Computed values

Q: What does r2SCAN on r2SCAN+rVV10 geometries give for the adsorbed product of the step N-Ti(NMe2)3* + NH3 → N-Ti(NH2)(NMe2)2* + HNMe2 (earlier: Ti(NMe2)4 binds at N-H and loses NMe2 as HNMe2) on β-Si3N4(0001) with 6.0 NH2 and 6.0 NH per nm² (coverage 0.67 per nm²) (remark: the product may have lower forms)?
A: The ΔE_vac (adsorbate-covered minus adsorbate-free surface) is 0.05 eV.

Task: estimate the LAK on r2SCAN geometries result for an O atom (bonded to 1 In, 1 Ga and 2 Zn; 2.68 Å from the defect) at interstitial H (charge -1; as H on metal; nearest metals Zn at 1.7 Å, In at 1.8 Å, Ga at 2.9 Å, Zn at 3.0 Å and In at 3.2 Å) in InGaZnO4 with an amorphous structure (remark: such values missed their lab check; a learned potential made the glass; usually not the lowest form at this charge; includes a lasting rearrangement of the glass).
Answer: oxygen-17 quadrupolar coupling C_Q 1.52 MHz

Q: What does r2SCAN+rVV10 give for one Cl2 molecule in amorphous-phase SiO2 (most stable site in a single supercell, center 3.43 Å from the nearest unperturbed host atom, shortest guest–host distance d(Cl–O) = 2.90 Å, static) (remark: a learned potential made the glass)?
A: The net charge of the molecule from Bader analysis is 0.00 e, the intramolecular bond distance is 1.986 Å, the max. atomic displ. (host atoms) is 0.05 Å and the energy cost of deforming the glass is 0.01 eV.

Q: What does r2SCAN on r2SCAN+rVV10 geometries give for a surface W atom (bonded to 10 W, and to Cl of the adsorbate; level with the adsorbate-free surface's top heavy atom; one of 4 alike) beside reacted SiH2Cl2 (split into SiH2 (on W) and 2 × Cl (on W)) on uncovered (110) face of tungsten (adsorbed at an areal density of 0.88/nm²) (remark: other products may be lower)?
A: The atoms-in-molecules (AIM) charge on W in the ground state is 0.13 e, the Bader charge on core-ionised W, counting the hole's positive charge is -0.43 e and the difference between the highest and lowest initial-state W 4f7/2 shifts of like atoms is 0.12 eV.

Task: estimate the HISS result for a single oxygen vacancy with an added NH unit near the amorphous HfO2/amorphous InGaZn4O7 heterointerface (0.6 angstroms inside the InGaZn4O7 (amorphous) from interface 1) (remark: one site in one model; not checked against measurements).
Answer: NH-radical binding energy (bound if >0), q = +1 before and after binding 3.99 eV and NH-radical binding energy (bound if >0), q = 0 before and after binding 5.48 eV

Task: estimate the r2SCAN ΔSCF on HSE06 geometries result for a Hf atom (bonded to 5 O at 1.95 to 2.12 Å; 2.8 Å into the amorphous HfO2 from the interface) in a stack of non-crystalline HfO2 layer over a non-crystalline InGaZnO4 underlayer (remark: atoms' shifts narrowly missed their lab check; one small model of the interface; the frozen core made Hf's shifts 21% too large in test molecules).
Answer: Hf 4f chemical shift from the average binding energy in the bulk-like region of the amorphous HfO2 -0.17 eV

Task: estimate the HSE06 hybrid DFT result for an oxygen vacancy in monoclinic ZrO2 (No. 14) (lowest-energy configuration for each charge state) (remark: not checked against measurements).
Answer: Ω_rel at q = 0 -0.7 Å3, slope of the defect formation energy versus biaxial strain in the (001) plane (tensile positive) for charge state 0 -7 meV/% and strain derivative of the defect formation energy under uniaxial tension along [100], charge state 0 -3 meV/%

Q: What does LDA on r2SCAN+rVV10 geometries give for a free-standing (110) film of 5 cation layers cut from tetragonal (P42/nmc) Hf0.5Zr0.5O2 (indexed on a 3.6 × 3.6 × 5.2 Å cell, Hf and Zr in alternate planes, bare) (remark: not checked against measurements; the film left that phase as it relaxed, and what it became depends on the search)?
A: The slab energy in excess of the bulk crystal divided by the total area of both surfaces is 1.615 J/m^2, the ΔE vs. bulk monoclinic (P21/c) is 613.4 meV per cation and the absolute difference in E_vac between the top and bottom surfaces is 0.08 eV.

Q: What does PBEsol ΔSCF on r2SCAN+rVV10 geometries give for a surface C atom (bonded to 3 H, and to C of the adsorbate; 2.1 Å above the adsorbate-free surface's top heavy atom) beside reacted CO2 (turned into C2H3O2 (with CH3 from the slab, on Si)) on silicon (111) surface with one CH3 bonded to every outermost atom (adsorbed at an areal density of 0.87/nm²) (remark: other products may be lower)?
A: The binding energy E_b of the carbon 1s level with respect to the vacuum level of the surface without adsorbates (calibrated to one measured line) is 289.70 eV.

Task: estimate the r2SCAN meta-GGA result for interstitial Ca in a-C:H (36 at.% H) (charge state q = +2, electron chemical potential at midgap, average over the cells' most stable sites) (remark: not checked against measurements; the glass is a bond-switching model; the glass settled further in some cells).
Answer: dissolution energy relative to bulk Ca 1.53 eV and solution energy relative to a free calcium atom -0.58 eV

Task: estimate the rev-vdW-DF2 result for CHCHC(a) → CHC(a) + CH(a) on the molybdenum (321) surface.
Answer: stretched C–C distance of the dissociating bond in the transition state 1.87 Å, magnitude of the TS imaginary frequency with the slab atoms held fixed 386 cm⁻¹, net QTAIM charge on the adsorbate in the transition state -2.04 e and zero-point vibrational energy correction to the forward reaction barrier -0.11 eV

Task: estimate the r2SCAN meta-GGA result for an O atom (bonded to 1 In and 2 Ga at 1.84 to 2.12 Å) in amorphous In-Ga-Zn oxide (In:Ga:Zn = 4:2:3) (defect-free, quenched sample 5) (remark: such values missed their lab check; a learned potential made the glass).
Answer: oxygen-17 quadrupolar coupling C_Q 5.34 MHz and electric field gradient asymmetry parameter 0.15

Task: estimate the optB88-vdW//r2SCAN+rVV10 result for dichlorobis(cyclopentadienyl)hafnium adsorbed on amorphous HfO2 with 6.7 OH per 100 Å² of surface (1.19 nm² of surface per supercell) (remark: not checked against measurements; one patch of a glass that a learned potential made).
Answer: E_ads of the molecule (negative = bound) -1.50 eV

Q: What does r2SCAN+rVV10//rev-vdW-DF2 give for AlH(CH3)F(a) → AlHF(a) + CH3(a), IrAl(110), Al/Ir termination (remark: this method puts whole depositions too far uphill; a bond is so stretched that an adsorbate may be little more than its pieces)?
A: The ΔE_rxn (species adsorbed separately) is 0.24 eV.

Q: What does transition-state theory on optB88-vdW//r2SCAN+rVV10 give for the reaction [C2H5O]* + RuCp2 → C5H5* + [C2H5O]Ru(C5H5) (RuCp2 = bis(cyclopentadienyl)ruthenium) at a full inhibitor layer of ethanol (bound by EtOH → C2H5O* + ½ H2; 4.7 per nm²) on clean (111) facet of Cu (10 Pa gas pressure, 1.48 nm² cell) (remark: not checked against measurements; a lower path may exist; an inhibitor lifts off the surface, over an unknown barrier; from a constrained structure, not a true saddle; the true top may be higher; with estimated vibrations)?
A: The log10 of the net rate per site in s⁻¹ at 150 °C, for this reaction in the absence of competing ones is -25.0, the log10 of the net rate per site in s⁻¹ at 250 °C, for this reaction in the absence of competing ones is -20.2 and the log10 of the net rate per site in s⁻¹ at 350 °C, for this reaction in the absence of competing ones is -16.9.

Task: estimate the DFT (PBEsol) result for the band of the bend of CH bonded to three Si (4 modes per cell) at the reacting site before the step H* + H* → H2(g) (at two neighbouring atoms of a step's edge (C-H and C-H); with very narrow terraces) on hydrogen-terminated 4H-SiC(0001) surface with bilayer-high steps (computational cell 2.6 nm² in area) (remark: not checked against measurements; rough, from few k-points).
Answer: per-cell infrared absorption intensity summed over x and y in the surface plane 480 km/mol

Q: What does r2SCAN+rVV10//rev-vdW-DF2 give for CHCHCHCHCH on Al-terminated θ-CuAl2(001) (remark: the same calculation in rev-vdW-DF2 missed its lab check)?
A: The E_f (vs. CH4(g), H2(g)) is 5.61 eV.

Task: estimate the B2GP-PLYP-D3(BJ)//ωB97X-D3(BJ) result for the gas-phase dissociative electron attachment e⁻ + SnMe(NH2)2 → Sn(NH2)2⁻ + CH3 (remark: not checked against measurements).
Answer: 0 K thermochemical threshold energy 0.71 eV

Q: What does r2SCAN meta-GGA give for an O₂Si≡Si• centre near the SiO2/Si(110) interface (1.4 Å into the amorphous SiO2 from interface 1, total charge +1, reaction: Si-H + H in a bond of the channel → bare Si + H2) (remark: one path at one site in one model; only H's modes are counted; the same calculation in HSE06 missed its lab check)?
A: The vibrational zero-point term in the forward activation barrier for ¹H is -0.133 eV, the zero-point energy of the transition state minus that of the reactant state, with deuterium is -0.094 eV, the ΔE_ZPE,rev (H) is -0.091 eV, the ΔZPE‡_rev (D) is -0.064 eV, the ZPE correction to ΔE_rxn with ordinary hydrogen (protium) is -0.043 eV and the zero-point vibrational energy (ZPVE) correction to the energy of reaction, deuterium case is -0.030 eV.

Q: What does HSE06 on r2SCAN geometries give for an O atom (bonded to 3 In at 2.06 to 2.23 Å) in non-crystalline In-Ga oxide of metal composition In:Ga = 2:1 (quenched, defect-free, sample ID 1) (remark: such values missed their lab check; a learned potential made the glass)?
A: The oxygen-17 quadrupolar coupling C_Q is -3.19 MHz.

Q: What does transition-state theory on r2SCAN+rVV10 (no better than guessing on published processes) give for the initial uptake of bis(ethylcyclopentadienyl)ruthenium after the inhibitor butanal (100 Pa; a layer with a one-molecule gap in each cell wherever it stays) on Mo(110) (bare) versus SiOCH, represented by methylated amorphous SiO2 with 2.8 Si–CH3 and 1.4 OH per nm² (precursor partial pressure 10 Pa) (remark: this method missed its lab check on sticking probabilities; first steps on ideal surfaces, not a film's selectivity; one patch of a glass that a learned potential made; the limits are for a further step that takes 1 s or no time; the slab may have a lower form; this approach missed its lab check on selectivity; uptake on Mo(110) may be too high; uptake on SiOCH may be too high)?
A: The lower limit of log10 of the uptake-rate ratio Mo(110)/SiOCH at 150 °C is 1.5 and the upper bound of log_10(r_Mo(110)/r_SiOCH), r = uptake rate, at 150 °C is 5.5.

Task: estimate the r2SCAN-D4//ωB97X-D3(BJ) result for the gas-phase ion-pair formation e⁻ + pyrrolidine → NC4H8⁺ (rearranged) + H⁻ + e⁻ (remark: not checked against measurements).
Answer: 0 K thermochemical threshold energy 8.30 eV

Task: estimate the r2SCAN ΔSCF result for a W atom (bonded to 13 W at 2.66 to 3.27 Å and 1 Zr at 3.58 Å; 1.5 Å into the electrode from the electrode's outer plane that the polarization points away from) in a stack of orthorhombic Hf0.5Zr0.5O2 between W(001) electrodes (remark: atoms' shifts narrowly missed their lab check; one small model of the interface).
Answer: Fermi-level-referenced W 4f7/2 binding energy (calibrated with one measured line) 31.01 eV and W 4f BE shift vs. the electrode-interior average 0.05 eV

Task: estimate the DFT (PBEsol) result for polar orthorhombic (Pca21) ZrO2 with Al on 6.25% of the cation sites and compensating vacancies on 1.56% of the O sites ((111) film at +2% biaxial strain, one quasi-random Zr30Al2O63 cell, lowest unconstrained path found for polarization reversal in 32 formula units) (remark: not checked against measurements; the polar phase is strongly distorted).
Answer: polarisation switching barrier 56.0 meV per formula unit

Task: estimate the rev-vdW-DF2 result for the reaction HN(CH3)2* → N(CH3)2* + H* on Al-terminated Al3Ti(110) (remark: not checked against measurements).
Answer: ΔE_rxn (species adsorbed separately) -0.15 eV

Task: estimate the optB88-vdW//r2SCAN+rVV10 result for the reaction Hf(MeCp)2Me2 → Hf(MeCp)2Me* + Me* (Hf(MeCp)2Me2 = dimethylbis(methylcyclopentadienyl)hafnium) on amorphous Al2O3 with 7.2 OH per 100 Å² of surface (2.22 nm² of surface per supercell) (remark: r2SCAN+rVV10 missed its lab check on barriers; a lower path may exist; includes a surface proton's move; one patch of a glass that a learned potential made; the slab has a lower form).
Answer: reaction barrier from the adsorbed state 1.07 eV

Q: What does RPBE on r2SCAN+rVV10 geometries give for one Ti atom on free-standing pristine monolayer InSe (remark: the same calculation in r2SCAN+rVV10 missed its lab check; a lower state that displaces an atom of the sheet isn't counted)?
A: The binding energy at the global-minimum site with respect to the free atom, positive if bound is 2.40 eV.

Q: What does r2SCAN with semicore states give for an O atom (bonded to 1 In and 2 Ga at 1.88 to 2.14 Å) in a-In–Ga–Zn–O with cation ratio In:Ga:Zn = 4:1:1 (quenched, defect-free, sample ID 4) (remark: such values missed their lab check; a learned potential made the glass)?
A: The oxygen-17 quadrupolar coupling C_Q is 4.28 MHz.

Task: estimate the ωB97X-D3(BJ) result for the transition state for the gas-phase ligand-exchange reaction WOCl4 + Al(C2H5)3 → WO(C2H5)Cl3 + Al(C2H5)2Cl (along the singlet reaction coordinate).
Answer: forming Al–Cl bond length 2.17 Å and BO_Mayer(Al–Cl) of the forming bond 0.88

Task: estimate the r2SCAN meta-GGA result for an O atom (bonded to 3 In and 1 Zn; 3.78 Å from the defect) at interstitial H (charge -1; as a hydroxyl; nearest metals Ga at 2.3 Å, In at 2.4 Å, In at 2.6 Å, Zn at 2.7 Å and In at 2.9 Å) in a-In–Ga–Zn–O with cation ratio In:Ga:Zn = 2:1:2 (remark: not checked against measurements; a learned potential made the glass; metals trap two of the electrons, and in HSE06 such forms are almost never as stable as charge +1; without the cell's charged background, about 0.2 eV higher per unit of positive charge; with the core hole its sign may differ).
Answer: O 1s XPS binding energy shift (initial-state approximation) referenced to the mean of all O sites in the defect-free film -0.03 eV and initial-state O 1s core-level binding energy shift relative to the same atom in the defect-free structure -0.13 eV

Q: What does r2SCAN meta-GGA give for polar orthorhombic (Pca21) HfO2 with La on 3.12% of the cation sites, Al on 3.12% of the cation sites and compensating vacancies on 1.56% of the O sites (stress-free, one quasi-random Hf30LaAlO63 cell, single domain, axis 1 the long one and 3 along the polarization as counted from fluorite) (remark: not checked against measurements)?
A: The C44 is 93 GPa, the C55 is 87 GPa and the C66 is 122 GPa.

Task: estimate the ωB97M-V//ωB97X-D3(BJ) result for the gas-phase dissociative electron attachment e⁻ + RuO2Br2 → RuOBr2⁻ + O (remark: not checked against measurements; unsure, as CCSD(T) disagrees).
Answer: 0 K thermochemical threshold energy 0.34 eV